Computed values

| formula | space group | theory | result |
|---|---|---|---|
| Ba3CaTiWO9 | P63mc | r2SCAN shifted to the HSE06 gap | static index of refraction (electronic only) 2.03; ε∞ 4.11; real part of the complex refractive index at 589 nm 2.08; birefringence in the long-wavelength limit 0.031; double refraction for 589 nm light 0.033; νd 30 |
| ScRhInAl4 | P4/mmm | DFT-r2SCAN | electric field gradient Vzz at In 5.65 ×10²¹ V/m²; electric field gradient asymmetry η at the indium nucleus 0.00; size of the In NMR quadrupolar coupling CQ 106 MHz; highest-frequency In NQR line 17.6 MHz; electric field gradient Vzz at Al 4.18 ×10²¹ V/m²; electric field gradient asymmetry η at the aluminum nucleus 0.59 |